Calculated properties

With r²SCAN, we obtain for PbHgTeSe (Pmm2) a mixing enthalpy with respect to P-4m2 HgPbSe2 and P-4m2 HgPbTe2 of 0.853 meV atom⁻¹.

With SCAN, we obtain for Pb2Hg2Te3Se (Fmm2) (remark: doubtful: it includes the strain energy of another functional's geometry) a mixing enthalpy with respect to P-4m2 HgPbSe2 and P-4m2 HgPbTe2 of 0.657 meV atom⁻¹.